Computed values

When tetragonal ZrAuCd₂ (#123) is calculated with OFR2, the calculated band gap is 0.0 eV.

When L12 TiPt₃ (#221) (under 8 GPa) is calculated with HSE06, the calculated band gap is 0.0 eV.

We ran PBEsol on rhombohedral Hf₂GaSi₃ (#166) and found that its calculated band gap is 0.0 eV.

We ran HSE06 on tetragonal Cs₂TiIBr₄Cl (#107) and found that its calculated band gap is 2.3 eV.

We ran r2SCAN on NbRh3Al2 (P4/mmm) (on the lattice of NbRh3Ga2) and found that its calculated band gap is 0.0 eV.

We ran sX-LDA on BaMgB2O5 (C2) and found that its calculated band gap is 5.8 eV.

We ran HSE06 on tetragonal Y₂GaSb₄ (#115) and found that its calculated band gap is 0.0 eV.

When tetragonal BaAl₂Cd₂ (#139) is calculated with rev-vdW-DF2, the calculated band gap is 0.0 eV.

When rhombohedral lanthanum ferrite is calculated with PBEsol+DMFT, the calculated band gap is 2.8 eV.

When hexagonal Ca₃GaAsO₃ (#194) is calculated with HSE06, the calculated band gap is 1.6 eV.

When tetragonal Cs₂GeCl₅Br (#107) is calculated with PBE0, the calculated band gap is 3.8 eV.

We ran HSE06 on Mg5Sn3Se8 (R-3m) and found that its calculated band gap is 0.8 eV.

We ran HSE06 on hexagonal Zr₄C₂SbP (#187) and found that its calculated band gap is 0.0 eV.

When rhombohedral RbIrS₂ (#166) is calculated with DD-RSH-CAM, the calculated band gap is 2.7 eV.

When TaNb (Fd-3m) is calculated with PBEsol+DMFT, the calculated band gap is 0.0 eV.

We ran r2SCAN on orthorhombic CaCoOS (#36) (applied [010]–[100] shear of +4.5%) and found that its calculated band gap is 1.2 eV.